DFT results

## bare (0001) face of ruthenium, reaction [C2H5S]* + Hf(NMe2)4 → NMe2* + [C2H5S]Hf(NMe2)3 (Hf(NMe2)4 = tetrakis(dimethylamido)hafnium) at a full inhibitor layer of diethyl disulfide (bound by Et2S2 → 2 C2H5S*; 2.5 per nm²), less one molecule per cell,, at a gas pressure of 10 Pa, in a 1.57 nm² simulation cell
transition-state theory on optB88-vdW//r2SCAN+rVV10 results
remark: not checked against measurements; an unconfirmed saddle; with estimated vibrations
log10 of the forward rate constant from the adsorbed state (s⁻¹) at 250 °C: 4.8

## SiO2 (amorphous, 4.1 surface F per nm²), reaction MoOCl4 → MoOCl3* + Cl* (opening one of the surface's Si-O bonds), at a gas pressure of 10 Pa, in a 1.45 nm² simulation cell
transition-state theory on optB88-vdW//r2SCAN+rVV10 results
remark: r2SCAN+rVV10 missed its lab check on sticking probabilities; a higher saddle may lie on the way; one patch of a glass that a learned potential made; the slab has a lower form; with estimated vibrations
log10 of the forward rate constant from the adsorbed state (s⁻¹) at 250 °C: -0.6

## amorphous HfO2 with 6.7 OH/nm², reaction SiMe2(C2H4CF3)(NMe2) → SiMe2(C2H4CF3)* + NMe2* (SiMe2(C2H4CF3)(NMe2) = (dimethylamino)dimethyl(3,3,3-trifluoropropyl)silane), at a gas pressure of 10 Pa, in a 1.19 nm² simulation cell
transition-state theory on optB88-vdW//r2SCAN+rVV10 results
remark: r2SCAN+rVV10 missed its lab check on sticking probabilities; one patch of a glass that a learned potential made; other bonds change too; the saddle covers only part of the step; with estimated vibrations
log10 of the forward rate constant from the adsorbed state (s⁻¹) at 250 °C: 3.2

## bare (111) face of copper, reaction [C2H3O2]* + HfCp(OMe)3 → OMe* + [C2H3O2]Hf(C5H5)(OMe)2* (HfCp(OMe)3 = (cyclopentadienyl)trimethoxohafnium) at a full inhibitor layer of acetic acid (bound by AcOH → C2H3O2* + ½ H2; 6.7 per nm²), at a gas pressure of 10 Pa, in a 1.48 nm² simulation cell
transition-state theory on rev-vdW-DF2//r2SCAN+rVV10 results
remark: not checked against measurements; a higher saddle may lie on the way; a surface atom is drawn up, over an unknown barrier; from a constrained structure, not a true saddle; with estimated vibrations
log10 of the forward rate constant from the adsorbed state (s⁻¹) at 250 °C: -10.1

## bare (110) face of tungsten, reaction Hf(NMe2)4 → Hf(NMe2)3* + NMe2* (Hf(NMe2)4 = tetrakis(dimethylamido)hafnium) at a full inhibitor layer of pinacolborane (bound by HBpin → BC6H12O2* + ½ H2; 2.7 per nm²), at a gas pressure of 10 Pa, in a 1.48 nm² simulation cell
transition-state theory on rev-vdW-DF2//r2SCAN+rVV10 results
remark: not checked against measurements; from a constrained structure, not a true saddle; the inhibitors move aside, over an unknown barrier; with estimated vibrations
log10 of the forward rate constant from the adsorbed state (s⁻¹) at 250 °C: -39.0

## bare TiN(100), reaction Ru(cymene)(chd) → Ru(chd)* + cymene* (Ru(cymene)(chd) = (1,3-cyclohexadiene)(p-cymene)ruthenium) at a full inhibitor layer of bis(dimethylamino)dimethylsilane (bound by SiMe2(NMe2)2 → SiC4H12N* + C2H6N*; 1.1 per nm²), less one molecule per cell,, 1.78 nm² cell, gas at 10 Pa
transition-state theory on rev-vdW-DF2//r2SCAN+rVV10 results
remark: not checked against measurements; from a constrained structure, not a true saddle; with estimated vibrations
log10 of the forward rate constant from the adsorbed state (s⁻¹) at 250 °C: -10.3